Calculated properties

MnPd5Ag2 (space group I4/mmm)
functional: r2SCAN
first-neighbor distance r(Mn–Pd): 2.74 Å
closest Pd–Pd contact distance: 2.74 Å
closest Ag–Ag contact distance: 2.80 Å

GaRh6Ni5 (space group Immm)
functional: r2SCAN
first-neighbor distance r(Ni–Rh): 2.52 Å
first-neighbor distance r(Rh–Ga): 2.60 Å

WVO4 (space group Pbcn)
functional: r²SCAN+U
first-neighbor distance r(W–O): 1.91 Å
first-neighbor distance r(V–O): 1.97 Å

PtPd2Ni (space group P4/mmm)
functional: r2SCAN
first-neighbor distance r(Ni–Pd): 2.57 Å
closest Pt–Pt contact distance: 2.74 Å

Ga3RhY2 (space group Cm)
functional: r2SCAN
first-neighbor distance r(Rh–Ga): 2.52 Å
closest Ga–Ga contact distance: 2.56 Å
first-neighbor distance r(Y–Ga): 3.00 Å

ThMgRb2Te4 (space group P2/m)
functional: r²SCAN+rVV10
first-neighbor distance r(Mg–Te): 3.05 Å
first-neighbor distance r(Th–Te): 3.12 Å
first-neighbor distance r(Rb–Te): 3.57 Å

ZrKCsCl6 (space group P-31c)
functional: r²SCAN+rVV10
first-neighbor distance r(Zr–Cl): 2.48 Å
first-neighbor distance r(K–Cl): 3.11 Å
first-neighbor distance r(Cs–Cl): 3.41 Å

NaY2RuO6 (space group P21/c)
functional: r2SCAN
first-neighbor distance r(Ru–O): 1.94 Å
first-neighbor distance r(Na–O): 2.22 Å
first-neighbor distance r(Y–O): 2.23 Å

Zn3Pt4Mn2 (space group C2/m)
functional: r2SCAN
closest Zn–Zn contact distance: 2.54 Å
first-neighbor distance r(Pt–Zn): 2.63 Å
first-neighbor distance r(Mn–Pt): 2.66 Å

ordered RbCd0.5Zn0.5Cl3 (space group R-3)
functional: r²SCAN+rVV10
first-neighbor distance r(Zn–Cl): 2.45 Å
first-neighbor distance r(Cd–Cl): 2.60 Å
first-neighbor distance r(Rb–Cl): 3.36 Å

Ho2PdGe6 (space group Amm2)
functional: r2SCAN
first-neighbor distance r(Pd–Ge): 2.41 Å
closest Ge–Ge contact distance: 2.47 Å
first-neighbor distance r(Ho–Ge): 2.98 Å

Y4BS3 (space group Cmmm)
functional: r2SCAN
first-neighbor distance r(Y–B): 2.58 Å
first-neighbor distance r(Y–S): 2.76 Å